DFT results

Task: estimate the DFT-r2SCAN result for beta-Si3N4 (absolute temperature 300 K).
Answer: median group speed of heat-carrying modes in the direction of poorest heat conduction 4.5 km/s and median relaxation time τ of the heat carriers in the most thermally resistive direction 59 ps